crystal  space group  case  functional  remark  static dielectric constant  experiment
Ca3Ga2O6  I4/mmm  3 GPa  PBEsol  -  45.1  -
NaScTe2  R-3m  -  PBEsol  doubtful  19.5  -
Cd3MgS3Te  Pmn21  -  PBEsol  -  9.4  -
Cl2CuK  R-3m  ε_biax = -1% in the (0001) plane  r2SCAN  -  3.3  -
S3Sc2  Fddd  -  r2SCAN  -  19.5  -
PbRb2S3SeTh  Pm  -  r2SCAN  -  18.5  -
BaSrLa4Zn2O10  I422  -  r2SCAN  -  48.8  -
Ba2Zn2O2SeTe  P3m1  -  PBEsol  doubtful  12.2  -
BaCaOSe  P63mc  -  PBEsol  -  10.4  -
Ge2H3KO5  P1  -  PBEsol  -  9.8  -
Zn2SiO4  Pbam  -  PBEsol  -  16.8  Zn2SiO4 (willemite): static permittivity = 6.6 (ceramic, millimeter-wave frequency)
CaMo2O8Sr  I-4  -  r2SCAN  -  10.4  -
NiO6SrTe  P312  -  r2SCAN  -  9.9  -
O6Ti2Zr  Cm  2.5 GPa  r2SCAN  -  32.5  -
CaGa2O4  P21  -  PBEsol  -  10.7  CaGa2O4 (phase not stated): static permittivity = 10.6 (ceramic, microwave frequency, sintered at 1275 C)
Cl3Li7O2  I4/mmm  6 GPa  r2SCAN  -  11.9  -